B2GP-PLYP-D3(BJ)//ωB97X-D3(BJ) predicts that the gas-phase dissociative ionization e⁻ + Hf(NMe2)(OH)3 → Hf(OH)3⁺ + NMe2 + 2 e⁻ (remark: not checked against measurements) has a reaction threshold energy from thermochemistry at 0 K of 10.45 eV. PBE0-D3(BJ)//ωB97X-D3(BJ) predicts that the gas-phase dissociative ionization e⁻ + CH3CHFCH3 → iPr⁺ + F + 2 e⁻ (parent molecule: 2-fluoropropane) has a reaction threshold energy from thermochemistry at 0 K of 12.11 eV. CCSD(T)//ωB97X-D3(BJ) predicts that electron-impact ion-pair formation from gas-phase Bi(SiH3)3 yielding Bi(SiH3)2⁺ and SiH3⁻ (remark: not checked against measurements) has a reaction threshold energy from thermochemistry at 0 K of 8.28 eV. r2SCAN-D4//ωB97X-D3(BJ) predicts that the gas-phase ion-pair dissociation e⁻ + CClI2 → CClI⁺ + I⁻ + e⁻ (remark: not checked against measurements) has a reaction threshold energy from thermochemistry at 0 K of 7.26 eV. r2SCAN-D4//ωB97X-D3(BJ) gives the gas-phase ion-pair formation e⁻ + GeMe(OH)3 → Ge(OH)3⁻ + CH3⁺ + e⁻ (remark: not checked against measurements) a reaction threshold energy from thermochemistry at 0 K of 10.97 eV. PBE0-D3(BJ)//ωB97X-D3(BJ) predicts that the gas-phase electron-impact dissociative ionization CHBrI + e⁻ → Br⁺ + CHI + 2e⁻ (remark: not checked against measurements; a ground state's spin is unsure) has a reaction threshold energy from thermochemistry at 0 K of 15.08 eV. PBE0-D3(BJ)//ωB97X-D3(BJ) predicts that the gas-phase dissociative ionization e⁻ + ZnEt2(NMe3) → ZnEt(NMe3)⁺ + C2H5 + 2 e⁻ (remark: not checked against measurements) has a reaction threshold energy from thermochemistry at 0 K of 7.40 eV. B2GP-PLYP-D3(BJ)//ωB97X-D3(BJ) predicts that the gas-phase ion-pair dissociation e⁻ + SbO2(OH) → SbO(OH)⁺ + O⁻ + e⁻ (remark: not checked against measurements) has a reaction threshold energy from thermochemistry at 0 K of 10.69 eV. PBE0-D3(BJ)//ωB97X-D3(BJ) predicts that the gas-phase ion-pair dissociation e⁻ + SiOCl → SiO⁺ + Cl⁻ + e⁻ (remark: not checked against measurements) has a reaction threshold energy from thermochemistry at 0 K of 9.96 eV. B2GP-PLYP-D3(BJ)//ωB97X-D3(BJ) gives the gas-phase ion-pair formation e⁻ + MoCp(CO)2(NO) → MoCp(CO)(NO)⁻ + CO⁺ + e⁻ (remark: not checked against measurements; spin-contaminated) a reaction threshold energy from thermochemistry at 0 K of 15.30 eV. PBE0-D3(BJ)//ωB97X-D3(BJ) gives the gas-phase dissociative electron attachment e⁻ + Nb(vinyl)Cl4 → Nb(vinyl)Cl3⁻ + Cl (remark: not checked against measurements) a reaction threshold energy from thermochemistry at 0 K of 0.89 eV. PBE0-D3(BJ)//ωB97X-D3(BJ) gives the gas-phase dissociative ionization e⁻ + Mo(dmae) → Mo + dmae⁺ (rearranged) + 2 e⁻ (dmae: 2-dimethylaminoethoxo) (remark: not checked against measurements) a reaction threshold energy from thermochemistry at 0 K of 8.12 eV. PBE0-D3(BJ)//ωB97X-D3(BJ) gives the gas-phase dissociative electron attachment e⁻ + HfCp(NMe2) → HfCp⁻ + NMe2 (remark: not checked against measurements) a reaction threshold energy from thermochemistry at 0 K of 3.28 eV. PBE0-D3(BJ)//ωB97X-D3(BJ) predicts that the gas-phase ion-pair formation e⁻ + InEt2Cl → InEtCl⁻ + C2H5⁺ + e⁻ (remark: not checked against measurements) has a reaction threshold energy from thermochemistry at 0 K of 8.49 eV. B2GP-PLYP-D3(BJ)//ωB97X-D3(BJ) predicts that the gas-phase EI fragmentation GaH3(OH2) + e⁻ → [GaH2(OH2)]⁺ + H + 2e⁻ (remark: not checked against measurements) has a reaction threshold energy from thermochemistry at 0 K of 9.16 eV. r2SCAN-D4//ωB97X-D3(BJ) predicts that the gas-phase dissociative electron attachment e⁻ + Mo(C4H6)(CO) → Mo(CO)⁻ + 1,3-C4H6 (ligand: butadiene) (remark: not checked against measurements; a ground state's spin is unsure) has a reaction threshold energy from thermochemistry at 0 K of 2.09 eV. B2GP-PLYP-D3(BJ)//ωB97X-D3(BJ) predicts that dissociative electron attachment to gas-phase CBrI yielding CI⁻ + Br (remark: not checked against measurements) has a reaction threshold energy from thermochemistry at 0 K of 0.96 eV. r2SCAN-D4//ωB97X-D3(BJ) predicts that the gas-phase dissociative electron attachment e⁻ + BClI → BI + Cl⁻ (remark: not checked against measurements) has a reaction threshold energy from thermochemistry at 0 K of 0.53 eV. PBE0-D3(BJ)//ωB97X-D3(BJ) gives the gas-phase dissociative electron attachment e⁻ + TaO(OMe)2 → TaO(OMe) + OCH3⁻ (remark: not checked against measurements) a reaction threshold energy from thermochemistry at 0 K of 3.55 eV. ωB97M-V//ωB97X-D3(BJ) gives the gas-phase dissociative ionization e⁻ + RhCp(CO)(SMe2) → RhCp(SMe2)⁺ + CO + 2 e⁻ (remark: not checked against measurements) a reaction threshold energy from thermochemistry at 0 K of 7.92 eV. B2GP-PLYP-D3(BJ)//ωB97X-D3(BJ) predicts that electron-attachment-induced fragmentation of gaseous Si(NH2) into NH2⁻ and a neutral silicon atom (remark: not checked against measurements) has a reaction threshold energy from thermochemistry at 0 K of 3.69 eV. CCSD(T)//ωB97X-D3(BJ) gives the gas-phase ion-pair dissociation e⁻ + MoOF3 → MoOF2⁺ + F⁻ + e⁻ (remark: not checked against measurements; some of this molecule's thresholds have a large triples correction) a reaction threshold energy from thermochemistry at 0 K of 10.80 eV. r2SCAN-D4//ωB97X-D3(BJ) predicts that electron-attachment-induced fragmentation of gaseous Cu(O2CH) into O2CH⁻ and a neutral copper atom (remark: not checked against measurements) has a reaction threshold energy from thermochemistry at 0 K of 0.11 eV. ωB97M-V//ωB97X-D3(BJ) gives the gas-phase ion-pair dissociation e⁻ + CBrI2 → CBrI⁺ + I⁻ + e⁻ (remark: not checked against measurements) a reaction threshold energy from thermochemistry at 0 K of 7.31 eV. CCSD(T)//ωB97X-D3(BJ) gives the gas-phase dissociative electron attachment e⁻ + IrMeCl → IrCl + CH3⁻ (remark: not checked against measurements; a ground state's spin is unsure) a reaction threshold energy from thermochemistry at 0 K of 2.63 eV. PBE0-D3(BJ)//ωB97X-D3(BJ) gives the gas-phase dissociative electron attachment e⁻ + IrCl2Br2 → IrClBr2 + Cl⁻ (remark: not checked against measurements; a ground state's spin is unsure) a reaction threshold energy from thermochemistry at 0 K of -1.23 eV. ωB97M-V//ωB97X-D3(BJ) gives the gas-phase EI fragmentation RhHF2 + e⁻ → [RhF2]⁺ + H + 2e⁻ (remark: not checked against measurements) a reaction threshold energy from thermochemistry at 0 K of 12.77 eV. ωB97M-V//ωB97X-D3(BJ) gives the gas-phase EI fragmentation TeHCl + e⁻ → [TeCl]⁺ + H + 2e⁻ (remark: not checked against measurements) a reaction threshold energy from thermochemistry at 0 K of 11.43 eV. r2SCAN-D4//ωB97X-D3(BJ) gives the gas-phase EI fragmentation GaHBr2 + e⁻ → [GaHBr]⁺ + Br + 2e⁻ (remark: not checked against measurements) a reaction threshold energy from thermochemistry at 0 K of 11.24 eV. PBE0-D3(BJ)//ωB97X-D3(BJ) predicts that the gas-phase dissociative electron attachment e⁻ + GaCl3(py) → GaCl2(py)⁻ (as loosely held pieces) + Cl (py: pyridine) (remark: not checked against measurements) has a reaction threshold energy from thermochemistry at 0 K of 2.12 eV. ωB97M-V//ωB97X-D3(BJ) predicts that the gas-phase dissociative ionization e⁻ + MoO2(OMe)2 → MoO2(OMe)⁺ + OCH3 + 2 e⁻ (remark: not checked against measurements) has a reaction threshold energy from thermochemistry at 0 K of 12.72 eV. CCSD(T)//ωB97X-D3(BJ) gives the gas-phase dissociative electron attachment e⁻ + GeHMeCl2 → GeHCl2 + CH3⁻ (remark: not checked against measurements) a reaction threshold energy from thermochemistry at 0 K of 3.39 eV.